Simulation summary

r2SCAN+rVV10 run on α-LiSiON finished: calculated density = 2.79 g/cm³, E_hull (compound itself excluded from the hull) = -14 meV/atom, atomisation energy per atom = 5.60 eV/atom